Computed values

Within r2SCAN, Sc2RuGe [P4/mmm] is found to have an intraband plasma frequency of 4.78 eV, a √⟨v_F²⟩ of 6.03 ×10⁵ m/s, a ρλ of 13.2 ×10⁻¹⁶ Ω m², a smallest principal plasma frequency of 3.74 eV, a maximum Drude plasma frequency of 5.23 eV and a resistivity scaling figure of merit ρλ for the best axis of 10.8 ×10⁻¹⁶ Ω m².
Within r2SCAN shifted to the HSE06 gap, Gd3RuO7 [Cmcm] is found to have a refractive index na at 589 nm of 2.54, a RI at 589 nm (along b) of 2.48 and a refractive index nc at 589 nm of 2.47.
Within r2SCAN+rVV10, AgBiSe3 [Cmcm, orthorhombic] is found to have an avg. Bader charge (Ag) of 0.40 e, an avg. Bader charge (Bi) of 1.04 e and an avg. Bader charge (Se) of -0.48 e.
Within r2SCAN, SrAgZnSi2 [I-4m2, tetragonal] is found to have an absorptive part ε2 of the interband dielectric function averaged from 800 to 2500 nm of 8.9.
Li2FeCl4 [Cmmm] was studied in r2SCAN+U, where its valence-band separation Ev1 − Ev2 within the VBM spin channel equals 0.57 eV.
Cr(SeO3)2 [P21/c, monoclinic] was studied in HSE06, where its maximum absolute site-projected moment within Cr spheres equals 1.72 μB.
AlZr4Se8 [F-43m] was studied in r2SCAN, where its real part of the relative permittivity at 633 nm equals 9.2 and its imaginary part of the dielectric function at 633 nm equals 2.0.
CaMn(SO4)2 [P-3m1, trigonal] was studied in r2SCAN+U, where its magnitude of the Mn quadrupole coupling constant equals 14.6 MHz, its Mn NQR frequency ν_NQR (highest line) equals 4.38 MHz, its S-site Vzz equals -1.90 ×10²¹ V/m², its asymmetry parameter η of the S EFG tensor equals 0.01, its magnitude of the S quadrupole coupling constant equals 3.19 MHz and its S NQR frequency ν_NQR (highest line) equals 1.59 MHz.